HfSb (hafnium antimonide) (space group Cmcm); DFT (r2SCAN); states at the Fermi level per eV per atom of its element (Hf 5d): 0.92; states at the Fermi level per eV per atom of its element (Sb 5s): 0.012; states at the Fermi level per eV per atom of its element (Sb 5p): 0.17
C10H14O3Se (space group P-1); r2SCAN+rVV10; electrons per atom (filled shells, C 2p): 2.7; band centre from the valence band top (filled shells, C 2p): -5.42 eV; electrons per atom (filled shells, H 1s): 0.7; band centre from the valence band top (filled shells, H 1s): -5.50 eV; electrons per atom (filled shells, O 2p): 4.4; band centre from the valence band top (filled shells, O 2p): -4.31 eV
Li₄BiMnO₆ (lithium bismuth manganese oxide) (space group C2); r2SCAN+U; mean spins with what they induce (Mn): 4 μB
Na₃BeAlSi₂O₈ (space group P2₁2₁2); GW (G0W0 from r2SCAN); calculated least direct gap: 8.04 eV; quasiparticle weight at valence top: 0.81; quasiparticle weight at conduction bottom: 0.88
Ba-In compound BaIn₂ (space group Imma); DFT (r2SCAN); formation energy: -0.7 eV/atom
BaAgAsS3 (space group C2/m); r2SCAN+rVV10 shifted to the HSE06 gap; refractive index at long wavelengths: 2.55; electronic permittivity: 6.52; refractive index at 589 nm: 2.82; birefringence at long wavelengths: 0.218; birefringence at 589 nm: 0.300; onset of direct absorption at 1 per μm: 2.39 eV
RbKRe₂O₈ (rubidium potassium rhenium oxide) (space group C2/m); DFT (r2SCAN); nearest neighbours (Re–O): 1.73 Å; nearest neighbours (K–O): 2.70 Å; nearest neighbours (Rb–O): 3.00 Å
KScP₂S₆ (space group Fdd2); r2SCAN+rVV10 shifted to the HSE06 gap; refractive index at 589 nm (along a): 2.13; refractive index at 589 nm (along b): 2.18; refractive index at 589 nm (along c): 2.30
C7H8N4S (space group P21); r2SCAN+rVV10; elastic constant (C44): 8.5 GPa; elastic constant (C55): 7.5 GPa; elastic constant (C66): 11.8 GPa; elastic constant (C15): 0.8 GPa; elastic constant (C25): -0.9 GPa; elastic constant (C35): 4.6 GPa
Ca-Ru-Zn compound Ca₂RuZn₂ (space group Immm); DFT (r2SCAN); shear modulus: 13.3 GPa; Young's modulus: 36.6 GPa; Poisson ratio: 0.38; density: 4.81 g/cm³; hydrostatic bulk modulus: 49.6 GPa; universal anisotropy index: 30
Na₂TlNp₃Te₆ (sodium thallium neptunium telluride) (space group C2/m); r2SCAN+rVV10; mean electron effective mass: 0.56 m_e
Hg₇P₄Br₆ (space group P2₁/c); r2SCAN+rVV10; calculated band gap: 1.9 eV